{"compound": "reaction Ir(CH3C(O)CHC(CH2)O)(acac)* → Ir(acac)* + CH3C(O)CHC(CH2)O* on Si-terminated IrSi(011) (axes b < a < c)", "system": "acac: acetylacetonate", "method": "optB88-vdW//rev-vdW-DF2", "remark": "the same calculation in rev-vdW-DF2 missed its lab check; the barrier may be too low, as DFT didn't follow the whole path; the barrier may be far too high, as the path may not begin at the reactant's lowest pose", "activation barrier from the adsorbed reactant [eV]": 0.87}
{"compound": "the reaction cyclo[CH(CH3)CH2CH2CH2CH2]* → cyclo[C(CH3)CH2CH2CH2CH2]* + H* on Ru(0001)", "method": "RPBE//rev-vdW-DF2", "remark": "the reactant is unbound in this method, so this means little", "activation barrier from the adsorbed reactant [eV]": 1.25}
{"compound": "amorphous Al2O3 surface with an F coverage of 7.2 nm⁻²", "system": "reaction AlI* + F* + SiI4(g) → AlI2* + SiFI3(g) at a top Al atom (originally bonded to 2 O and 2 F), surface unit cell of 1.11 nm²", "method": "r²SCAN+rVV10", "remark": "not checked against measurements; a state may be metastable; one patch of a glass that a learned potential made; the surface is metastable, as it has a lower form", "reaction energy of the ligand's uptake [eV]": -0.03}
{"compound": "aqueous conversion of [WO(O2)2(OH)2]²⁻ (pentagonal bipyramidal, singlet, ligand bound by 4 O) to [WO2(O2)2]²⁻ (pentagonal pyramidal, singlet, ligand bound by 4 O)", "system": "balanced by liquid water; ligand, in any protonation state: peroxide", "method": "ωB97M-V/SMD//B3LYP-D4 with 12 explicit outer waters and a learned potential's vibrations", "remark": "not checked against measurements; unsure by about 10 kJ/mol", "standard Gibbs energy change at 25 °C [kJ/mol]": 38.0}
{"compound": "ZrN", "space_group": "Fm-3m", "system": "F trapped at a vacancy of N, F next to 6 Zr, including the vacancy's formation, F taken from F2 gas, removed N referred to the pure element", "method": "r²SCAN+rVV10 on rescaled r²SCAN geometries", "remark": "not checked against measurements", "solution energy (without zero-point energy) [eV]": 0.36, "solution energy (with zero-point energy from r2SCAN) [eV]": 0.37}
{"compound": "CHF2 adsorbed on Rh(111)", "method": "rev-vdW-DF2", "net Bader charge on the adsorbate [e]": -0.23, "work function change on adsorption (one adsorbate per 1.01 nm²) [eV]": 0.11, "highest harmonic wavenumber of the adsorbate [cm-1]": 2931}
{"compound": "B19 MoPt", "system": "(111)-oriented single crystal, current in the (111) plane at 90° to [1-10], completely diffuse boundary scattering at the surfaces", "method": "r²SCAN + a Boltzmann size-effect model", "remark": "not checked against measurements; its bulk resistivity comes from a calculation that missed its lab check", "thin-film resistivity at 295 K (5 nm thick) [μΩ cm]": 49.9, "thin-film resistivity at 295 K (10 nm thick) [μΩ cm]": 39.7, "thin-film resistivity at 295 K (20 nm thick) [μΩ cm]": 34.3}
{"compound": "Si", "system": "substitutional Au (Au_Si), -1 charge state, excluding phonon scattering by free carriers", "method": "HSE06 (partly with r²SCAN force constants) + T-matrix and Boltzmann transport", "remark": "the same calculation in r2SCAN missed its lab check on dopants that give free carriers; rough, as its electronic state depends on the k-points; the force constants are rough", "lattice thermal conductivity at 300 K (1e17 defects/cm³) [W/(m K)]": 170, "lattice thermal conductivity at 300 K (1e18 defects/cm³) [W/(m K)]": 152, "lattice thermal conductivity at 300 K (1e19 defects/cm³) [W/(m K)]": 107, "lattice thermal conductivity at 300 K (1e20 defects/cm³) [W/(m K)]": 44.2}
{"compound": "the aqueous cleavage of the Si-Si bond of Si(SiH3)2(OH)-SiH3 (a cluster model of silicon) by HF", "system": "1 further explicit water, etchant at 1 mol/L, associative path", "method": "ωB97M-V/SMD//B3LYP-D4", "remark": "this method missed its lab check; no saddle was found, so a constrained structure stands in for it", "electronic energy of the second transition state relative to the separated reactants (Si-Si breaks and H transfer) [kJ/mol]": 90.1}
{"compound": "gas-phase ion-pair formation e⁻ + NiH(dmap) → Ni(dmap)⁺ + H⁻ + e⁻", "system": "dmap: 1-dimethylamino-2-propoxo", "method": "r²SCAN-D4//ωB97X-D3(BJ)", "remark": "not checked against measurements", "thermochemical threshold energy at 0 K [eV]": 8.49}
{"compound": "4H-SiC", "system": "substitutional Se on the C site (Se_C), at the h site of C, total magnetic moment 0 μ_B for q = +2 and 1 μ_B for q = +1", "method": "HSE06", "remark": "such energies were too low in their lab check", "vertical photoionization energy (electron release from charge +1) [eV]": 1.25, "vertical emission energy if radiative (hole capture at charge +1) [eV]": 1.89}
{"compound": "BN", "space_group": "F-43m", "system": "vacancy of N, charge +1, atom: N with 4 B at 1.52 to 1.59 Å, 2.5 Å from the defect", "method": "HSE06 ΔSCF on r²SCAN geometries", "remark": "such values missed their lab check", "core-level N 1s binding-energy shift (relative to the perfect crystal) [eV]": 0.76}
{"compound": "an O vacancy near the interface of amorphous SiO2 on amorphous InGaZnO4 (model 2)", "system": "5.5 Å into the amorphous InGaZnO4 from interface 2, at a site bonded to 3 Ga + 1 In", "method": "HISS", "remark": "one site in one model; one charge is only metastable; the glass itself may hold the carrier; not converged with the cell's size; a lower structure may be missing; the same calculation in HSE06 missed its lab check", "transition level above valence band of amorphous InGaZnO4 (+2/+1) [eV]": 4.28, "transition level above valence band of amorphous InGaZnO4 (+2/0) [eV]": 3.84}
{"compound": "gas-phase DEA reaction WHCl2 + e⁻ → WHCl⁻ + Cl", "method": "CCSD(T)//ωB97X-D3(BJ)", "remark": "not checked against measurements", "thermochemical threshold energy at 0 K [eV]": 3.01}
{"compound": "Mo", "space_group": "Im-3m", "system": "Ge migration by the vacancy mechanism, path: the lowest for long-range travel, on Mo's site, paired with a vacancy of Mo", "method": "PBEsol", "remark": "this method missed its lab check", "lowest principal value of the saddle's elastic dipole less the ground state's orientation average (positive if it expands the crystal) [eV]": -4.7, "middle principal value of the saddle's elastic dipole less the ground state's orientation average (positive if it expands the crystal) [eV]": 0.8, "highest principal value of the saddle's elastic dipole less the ground state's orientation average (positive if it expands the crystal) [eV]": 2.7}
{"compound": "gas-phase dissociative ionization e⁻ + AlMe(PH3) → AlMe + PH3⁺ + 2 e⁻", "method": "r²SCAN-D4//ωB97X-D3(BJ)", "remark": "not checked against measurements", "thermochemical threshold energy at 0 K [eV]": 9.82}
{"compound": "amorphous Ga2O3", "system": "O atom (bonded to 2 Ga at 1.78 Å), defect-free quenched configuration #2", "method": "r2SCAN", "remark": "such values missed their lab check; a learned potential made the glass", "quadrupole coupling C_Q of ¹⁷O [MHz]": 4.85, "field-gradient asymmetry η": 0.78}
{"compound": "Si substituting for Al at the Σ3 (111)[1-10] symmetric tilt grain boundary in CsCl-type NiAl", "system": "one solute atom per 0.57 nm²", "method": "PBEsol", "remark": "not checked against measurements", "segregation energy from a substitutional site in bulk NiAl (negative if bound) (most stable site) [eV]": -0.15}
{"compound": "YAl3N4", "space_group": "Cm", "system": "P on Al's site, an ordered alloy, on the 2a site with 4 N neighbours at a mean 1.96 Å, with the pure elements as reservoirs", "method": "HSE06", "remark": "not checked against measurements", "formation energy with Fermi level in mid gap [eV]": 1.83, "most stable charge with Fermi level in mid gap [e]": 2, "formation energy with Fermi level at valence band top (charge +2) [eV]": -1.91}
{"compound": "gas-phase DEA reaction CrOCl3 + e⁻ → CrOCl2⁻ + Cl", "method": "B2GP-PLYP-D3(BJ)//ωB97X-D3(BJ)", "remark": "not checked against measurements; spin-contaminated", "thermochemical threshold energy at 0 K [eV]": -1.00}
{"compound": "the gas-phase reaction AlCl2(OEt) → AlCl2(OH) + C2H4", "method": "ωB97M(2)//PBE0-D3(BJ)", "remark": "not checked against measurements", "reaction enthalpy at 298 K [kJ/mol]": 54.4}
{"compound": "the gas-phase dissociation SiHClBr2 → SiHBr2 + Cl", "method": "B2GP-PLYP-D3(BJ)//ωB97X-D3(BJ)", "remark": "not checked against measurements", "bond dissociation energy at 0 K [eV]": 4.54}
{"compound": "Σ37 (743)[-111] symmetric tilt grain boundary in CsCl-type RhAl", "method": "PBEsol", "remark": "not checked against measurements; may depend on the cell's size", "grain boundary energy [J/m²]": 1.222}
{"compound": "fragmentation of gaseous ZrCl3(NH2) into ZrCl3 and NH2⁻ upon electron capture", "method": "PBE0-D3(BJ)//ωB97X-D3(BJ)", "remark": "not checked against measurements", "thermochemical threshold energy at 0 K [eV]": 3.62}
{"compound": "B-for-Ta substitution in amorphous Ta36Si14N50", "system": "averaged over the different sites", "method": "RPBE on r²SCAN geometries", "remark": "not checked against measurements; a learned potential made the glass; only 1 site gave a value; sites were chosen for an easy hop of the host's atom", "barrier to hop into a neighbouring Ta vacancy [eV]": 0.62}
{"compound": "Cu2O(100) with 5.6 bridging OH per nm² (a model of copper's native oxide)", "system": "reaction O-H* + Mo(MeCp)(CO)2(NO) → O-Mo(CO)2(NO)* + MeCpH (Mo(MeCp)(CO)2(NO) = dicarbonyl(methylcyclopentadienyl)(nitrosyl)molybdenum), 1.43 nm² cell", "method": "optB88-vdW//r²SCAN+rVV10", "remark": "not checked against measurements", "reaction energy (from the separated reactants to the adsorbed products) [eV]": -0.12, "reaction energy (from the separated reactants to the separated products) [eV]": 0.51, "desorption energy of the gaseous product [eV]": 0.63}
{"compound": "gaseous ZnBr2", "system": "10 Pa in a N2 background of 100 Pa", "method": "unimolecular rate theory on CCSD(T)//PBE0-D3(BJ)", "remark": "the same calculation in ωB97M-V missed its lab check on main-group rates", "log10 of an upper bound on the total one-step unimolecular decomposition rate in s⁻¹ (100 °C)": -41.4, "log10 of an upper bound on the total one-step unimolecular decomposition rate in s⁻¹ (200 °C)": -30.4, "log10 of an upper bound on the total one-step unimolecular decomposition rate in s⁻¹ (300 °C)": -23.3, "log10 of an upper bound on the total one-step unimolecular decomposition rate in s⁻¹ (400 °C)": -18.3}
{"compound": "the reaction NbCp(CO)* → Nb(Cp)* + CO* on Si-terminated NbSi2(10-12)", "method": "harmonic transition-state theory on rev-vdW-DF2", "remark": "this method missed its lab check on barriers; the surface itself rearranges; no saddle, as the path falls straight to the products", "log10 of the forward rate constant in s⁻¹ (200 °C)": 10.2, "log10 of the forward rate constant in s⁻¹ (300 °C)": 10.8, "log10 of the forward rate constant in s⁻¹ (400 °C)": 11.3}
{"compound": "gaseous SeCl(NHMe)", "system": "name: chloro(methylamido)selenium", "method": "ωB97M-V//ωB97X-D3(BJ)", "Se 4p share of the extra electron's orbital in the fragmented anion [%]": 72, "N 2p share of the extra electron's orbital in the fragmented anion [%]": 25, "root-mean-square radius of the extra electron's orbital in the fragmented anion [Å]": 1.6}
{"compound": "bare tungsten(110)", "system": "reaction MoOF4 → MoF4* + O* at a full inhibitor layer of aniline (bound by aniline → C6H6N* + ½ H2; 2.0 per nm²), lateral cell area 1.48 nm², under 10 Pa of gas", "method": "transition-state theory on optB88-vdW//r²SCAN+rVV10", "remark": "not checked against measurements; with estimated vibrations", "Arrhenius activation energy of the reaction from the adsorbed state (400 °C) [eV]": 0.16, "log10 of the rate constant of the reaction from the adsorbed state in s⁻¹ (400 °C)": 12.1, "log10 of the reverse rate constant in s⁻¹ (400 °C)": 7.6, "log10 of the reaction probability per collision (400 °C)": 0.0}
{"compound": "Σ3 (112)[1-10] symmetric tilt grain boundary (coherent twin) in bcc V", "method": "PBEsol + Landauer transport", "remark": "the same calculation in r2SCAN missed its lab check; its magnetic state is unsure", "specific resistance of one spin channel alone (spin up) [fΩ m²]": 0.567, "specific resistance of one spin channel alone (spin down) [fΩ m²]": 0.567}
{"compound": "monoclinic HfO2", "space_group": "P21/c", "system": "Ni on Hf's site, charge 0, spin 1, about C1 symmetry, nucleus: Ni with 6 O at 1.86 to 2.18 Å, part of the defect and with the most spin", "method": "HSE06", "remark": "the ground state is unsure", "net spin on the atom (in its Voronoi cell) [electrons]": 1.025, "net s spin on the atom (in its PAW sphere) [electrons]": 0.007, "net p spin on the atom (in its PAW sphere) [electrons]": 0.002, "net d spin on the atom (in its PAW sphere) [electrons]": 1.006}